## Cs₃TiCl₄F₂ (I4/mmm, no. 139)
DFT-PBE results
largest local moment: 0.63 Bohr magnetons
magnetization: 0.00 T
E(lowest non-FM order) − E(FM): -1 meV per magnetic atom

## Cr₅Ga₂Si (I4/mcm, no. 140)
DFT-r2SCAN results
largest local moment: 2.94 Bohr magnetons
magnetization: 0.00 T
unsigned degree of spin polarisation at EF: 0.0 %

## Ni₆AlTe₂ (I4mm, no. 107)
DFT-r2SCAN results
largest local moment: 0.24 Bohr magnetons
magnetization: 0.00 T
unsigned degree of spin polarisation at EF: 0.0 %

## UFeSi₂ (Cmcm, no. 63)
DFT-r2SCAN results
largest local moment: 2.04 Bohr magnetons
magnetization: 0.00 T
unsigned degree of spin polarisation at EF: 0.0 %

## Ag₂VF₈ (P1̄, no. 2)
r2SCAN+U results
remark: the magnetic order is undecided
largest local moment: 0.33 Bohr magnetons
magnetization: 0.07 T
unsigned degree of spin polarisation at EF: 99 %
E(lowest non-FM order) − E(FM): 0.0 meV per magnetic atom

## NaSrCrF₆ (P2₁/c, no. 14)
r2SCAN+U results
remark: the magnetic order is undecided
largest local moment: 2.38 Bohr magnetons
magnetization: 0.28 T
E(lowest non-FM order) − E(FM): 0.0 meV per magnetic atom

## FeZrBr₆ (C2/c, no. 15)
r2SCAN+U results
remark: the magnetic order is undecided
largest local moment: 3.63 Bohr magnetons
magnetization: 0.00 T
E(lowest non-FM order) − E(FM): 0.0 meV per magnetic atom

## Ca4Mn3O7 (R3)
r2SCAN+U results
largest local moment: 4.28 Bohr magnetons
magnetization: 0.00 T
E(lowest non-FM order) − E(FM): -13.4 meV per magnetic atom